Simulation summary

Q: What does B2GP-PLYP-D3(BJ)//ωB97X-D3(BJ) give for gaseous SbH2(OtBu) (name: (tert-butoxo)dihydridoantimony) (remark: not checked against measurements; the ion is at best metastable)?
A: The adiabatic ionization energy is 8.54 eV.